Calculated properties

| Compound | Space group | System | Method | Remark | Solution energy (Ir-rich, Bi from bulk Bi) [eV] | Solution energy (Si-rich, Bi from bulk Bi) [eV] |
|---|---|---|---|---|---|---|
| IrSi | Pnma | Bi on Si's site, rich limits set by the pure elements or spontaneous vacancies, ignoring other compounds | RPBE on r2SCAN geometries | not checked against measurements | 1.49 | 2.82 |